Computed values

transition-state theory on r²SCAN+rVV10 with PBEsol's prefactor run on stepped Rh(100) surface with a single Au adatom at a close-packed step (remark: this method missed its lab check on barriers; the program warned about an electronic state; the slab's magnetism may be an artefact) finished: per-path rate constant for interlayer hopping down the step at 25 °C = 0.072 s⁻¹, per-path rate constant for interlayer hopping down the step at 100 °C = 37 s⁻¹, per-path rate constant for interlayer hopping down the step at 250 °C = 44000 s⁻¹, per-path rate constant for interlayer hopping down the step at 400 °C = 2.3e+06 s⁻¹
HSE06 on r²SCAN geometries run on amorphous In-Zn oxide (In:Zn = 2:1), Zn atom (bonded to 4 O; to 5 O without the defect; 2.33 Å from the defect) at interstitial H (charge -1; as a hydroxyl; nearest metals Zn at 2.3 Å, In at 2.5 Å, In at 2.7 Å, In at 2.8 Å and In at 2.9 Å) (remark: such values missed their lab check; a learned potential made the glass; it may ionize in a larger cell; metals trap two of the electrons, and in HSE06 such forms are almost never as stable as charge +1) finished: C_Q(⁶⁷Zn) = 26.6 MHz